crystal, space group, system, lab value, functional, remark, result
Ta2ZrN3, P63/mmc, on the lattice of Ta2NbN3, -, DFT (PBEsol), -, resistivity from phonons at 300 K (in the basal plane) 12.82 μΩ cm; resistivity from phonons at 300 K (along c) 42.74 μΩ cm; electron-phonon coupling constant λ 0.419; electrons' mean free path at 300 K 8.391 nm
Tl2BiOF5, I4mm, -, -, TASK, doubtful, hole mass (harmonic mean over directions) 2.349 m_e
InGa2SbAs2, Cm, -, -, DFT (r2SCAN), without LO-TO splitting, highest zone-center phonon frequency 258 cm⁻¹
wurtzite ZnO, P63mc, -, band gap 3.3 eV (298 K), DD-PBE0, -, calculated smallest direct gap 2.421 eV
RuGa2, Fddd, -1% biaxial strain in the (100) plane, -, hybrid DFT (HSE06), -, "calculated smallest direct gap 1.554 eV; energy relative to the unstrained cell 3.525 meV/atom; mean in-plane stress, positive in tension -4.117 GPa"
CoGa2, P4/mmm, "(110) biaxial strain, ε = +1%", -, DFT (PBEsol), -, "density of states within about 0.2 eV of the Fermi level 0.547 states/eV per atom; mean Fermi velocity 5.293 10⁵ m/s; Drude plasma energy (mean over directions) 5.839 eV; resistivity times mean free path, ρλ (mean over directions) 9.123 10⁻¹⁶ Ω m²; energy relative to the unstrained cell 2.155 meV/atom; mean in-plane stress, positive in tension 2.326 GPa"
CoGaGe, P4/nmm, -, -, hybrid DFT (HSE06), -, calculated band gap 0.0 eV
In4NSbAs2, Pm, -, -, vdW-DF-cx, -, calculated band gap 0.0 eV
MgYIr2Ga2, P-3m1, -, -, BLYP, -, density of states within about 0.2 eV of the Fermi level 0.380 states/eV per atom
Mg2Cd3S4Se, Imm2, -, -, DFT (r2SCAN), -, density 3.950 g/cm³; mean distance to the nearest neighbour 2.505 Å; lattice constant a 4.138 Å; lattice constant b 4.145 Å; lattice constant c 29.07 Å; mean distance from the Cd site to its 4 nearest neighbours 2.562 Å
CsRb4I2Cl3, Immm, -, -, TASK, -, calculated band gap 7.2 eV
Sr2IrSnN2, Pmmm, -, -, DFT (PBEsol), -, bulk modulus 87 GPa
K2NaIrH6, Fm-3m, -, -, OFR2, -, calculated band gap 2.7 eV
SrZn2P, I-4m2, same cell size and shape as SrAu2P, -, DFT (r2SCAN), -, "resistivity times mean free path, ρλ (in the basal plane) 18.51 10⁻¹⁶ Ω m²; resistivity times mean free path, ρλ (along c) 29.21 10⁻¹⁶ Ω m²"
tetragonal Heusler FeRh2Sn, -, -, -, PET-OMat-S (machine-learned potential), -, volume 15 Å³ per atom
CsNaMg2P2, P4mm, -, -, DFT (r2SCAN), -, hole mass (harmonic mean over directions) 0.744 m_e
LiRbHgTe, F-43m, -, -, DFT (PBEsol), -, mean electron effective mass 0.34 electron masses
ordered InP0.5As0.5, P21/m, -, -, GAM, -, volume 29 Å³ per atom
LaGa6, P4/mmm, -, -, hybrid DFT (HSE06), -, density of states within about 0.2 eV of the Fermi level 0.157 states/eV per atom
CoNiAl2, Pmc21, -, -, DFT (PBEsol), -, density of states within about 0.2 eV of the Fermi level 0.676 states/eV per atom; shear modulus (Hill average) 41.62 GPa; Young's modulus (Hill average) 115.2 GPa; Poisson's ratio (Hill average) 0.383; longitudinal speed of sound in a polycrystal 6.045 km/s; transverse speed of sound in a polycrystal 2.630 km/s
CuCd2GaSe4, I-42m, -, -, DFT (r2SCAN), -, formation energy -0.6 eV per atom
AuCd2Ga, R3m, -, -, DFT (PBEsol), -, "elastic constant C44 4.19 GPa; Drude plasma energy (mean over directions) 7.396 eV; Drude plasma energy (in the basal plane) 7.461 eV; Drude plasma energy (along c) 7.264 eV; resistivity times mean free path, ρλ (mean over directions) 10.59 10⁻¹⁶ Ω m²; resistivity times mean free path, ρλ (in the basal plane) 10.47 10⁻¹⁶ Ω m²"
NiWTe, P3m1, -, -, DFT (LDA), -, density of states within about 0.2 eV of the Fermi level 0.927 states/eV per atom; mean Fermi velocity 2.811 10⁵ m/s
RhB, I41md, -, -, BEEF-vdW, -, calculated band gap 0.0 eV